compound; symmetry; theory; average volume per atom [Å³ per atom]
Co3Ag3Sn2; R3m, #160; MACE-MPA-0 (machine-learned potential); 16.4